Simulation summary

Co3Pt5 (P4/mmm) / HSE12s / DOS near E_F (about ±0.2 eV): 0.294 states/eV per atom / spin polarization near E_F: -15.18 % / largest local spin magnetic moment μ_spin: 2.559 μ_B
orthorhombic BiCdPSr2 (Cmc21) / PBEsol (remark: doubtful: the gap is so narrow that the bands may be inverted) / CBM effective mass: 0.06 mₑ
BaScB2O6 (R-3), +1% uniaxial strain along [1-100] / SevenNet-0 (machine-learned potential) / atomic volume: 13.7 Å³/atom
cubic C6N4 (Pm-3m) / MACE-MPA-0+D3(BJ) (machine-learned potential) / atomic volume: 6.5 Å³/atom